HSE06 ΔSCF on r2SCAN+rVV10 geometries gives a surface Hf atom (bonded to 6 O, and to O of the adsorbate; 1.6 Å below the adsorbate-free surface's top heavy atom; one of 2 alike) beside the adsorbed product of the step O-MoO2Cl* + H2O → O-MoO2(OH)* + HCl (earlier: MoO2Cl2 binds at O-H and loses Cl as HCl) on hydroxylated monoclinic HfO2(-111), with 2.3 terminal OH and 2.3 bridging OH per nm² (coverage 0.76 per nm²) (remark: its lab check passed, but had no case like this; its calibration, in a metal, may not carry over; the product may have lower forms; less sure for a transition metal in a compound) a Hf 4f7/2 binding energy (referenced to the vacuum level of the adsorbate-free surface, calibrated to one measured line) of 21.46 eV. PBEsol ΔSCF on r2SCAN+rVV10 geometries predicts that a Hf atom (in C11H13Hf; bonded to 11 C, and to O of the surface) of reacted HfCp2Me2 (split into C11H13Hf (on O) and CH3 (on Si)) on amorphous SiO<sub>2</sub> after drying, with 1.4 free OH/nm² and exposed, strained Si centers (coverage 0.69 per nm²) (remark: its lab check passed, but had no case like this; one small patch, and a learned potential made the glass; the surface is metastable, as it has a lower form; its calibration, in a metal, may not carry over; other products may be lower; less sure for a transition metal in a compound) has a Hf 4f7/2 binding energy (referenced to the vacuum level of the adsorbate-free surface, calibrated to one measured line) of 21.14 eV.